DFT results

When orthorhombic Cr1 Ir2 Ru3 (space group Amm2, No. 38) is calculated with DFT-PBEsol, the electronic DOS in a window of about ±0.4 eV centered on the Fermi energy is 0.827 states/eV per atom and the mixing enthalpy with respect to Amm2 CrRu5 and Amm2 CrIr5 is -64.81 meV per atom.
We ran DFT-r2SCAN on orthorhombic Fe1 O3 Pt1 (space group Cmmm, No. 65) (remark: doubtful) and found that its electronic DOS in a window of about ±0.4 eV centered on the Fermi energy is 0.343 states/eV per atom and its spin polarization ratio near the Fermi energy is -56.02 %.
When a neutral nickel vacancy (next to 3 Ag and 8 In) in trigonal Ag3 In9 Ni2 Pd1 (space group P3m1, No. 156) (45-atom cell) is calculated with BEEF-vdW, the electronic DOS in a window of about ±0.4 eV centered on the Fermi energy is 0.333 states/eV per atom.
We ran DFT-r2SCAN on a gold substitutional on copper (site 4 of 5) in orthorhombic Ag1 Cu8 Pt3 (space group Pmmm, No. 47) (1 in 32) and found that its electronic DOS in a window of about ±0.4 eV centered on the Fermi energy is 0.416 states/eV per atom.
When a neutral zirconium-on-cobalt antisite defect in orthorhombic Co1 Cu3 Zr4 (space group Pmm2, No. 25) (32-atom cell) is calculated with DFT-PBEsol, the electronic DOS in a window of about ±0.4 eV centered on the Fermi energy is 1.031 states/eV per atom.
We ran SOGGA on a neutral tin-on-cadmium antisite defect in tetragonal Bi2 Cd1 Sn1 (space group I-42d, No. 122) (32-atom cell) and found that its electronic DOS in a window of about ±0.4 eV centered on the Fermi energy is 0.238 states/eV per atom.
We ran DFT-r2SCAN on In substituting for Ta (next to 6 S) in TaWS3Se (space group P1) (1 in 4) (remark: doubtful: the cells may differ in a second way, such as a distortion that only some of them made, so their differences needn't come from the stated change) and found that its electronic DOS in a window of about ±0.4 eV centered on the Fermi energy is 0.385 states/eV per atom.
We ran r²SCAN+D3(BJ)-ATM+SOC on monoclinic Bi2 Ge1 Te1 Y4 (space group P2/m, No. 10) and found that its electronic DOS in a window of about ±0.4 eV centered on the Fermi energy is 0.195 states/eV per atom.
When a neutral Nb vacancy in NbSi (space group P213) (32-atom cell) is calculated with DFT-r2SCAN, the electronic DOS in a window of about ±0.4 eV centered on the Fermi energy is 0.516 states/eV per atom.
When a neutral native germanium interstitial in trigonal Ca3 Ge2 In4 (space group P31m, No. 157) (27-atom cell) is calculated with HSE12, the electronic DOS in a window of about ±0.4 eV centered on the Fermi energy is 0.281 states/eV per atom.
When Hf4CN2 (space group P1) is calculated with r²SCAN+rVV10+SOC, the electronic DOS in a window of about ±0.4 eV centered on the Fermi energy is 0.279 states/eV per atom.
When SrZn2 (space group P6/mmm) is calculated with DFT-HSE06, the electronic DOS in a window of about ±0.4 eV centered on the Fermi energy is 0.609 states/eV per atom.